First-principles data

Task: estimate the r²SCAN+rVV10 result for MoF6 adsorbed on bare CoSi2(111) with the surface stacking sequence Si/Co/Si (1.10 nm² periodic slab model) (remark: includes a rearrangement of the surface; the adsorbed molecule has a nearly broken bond).
Answer: shortest F–Si distance between the molecule and the surface (F in the molecule, Si in the surface) 1.69 Å, adsorption-induced elongation of the molecule's longest-stretched Mo-F bond 23 % and net molecular charge in the adsorbed state (Bader partitioning) -2.00 e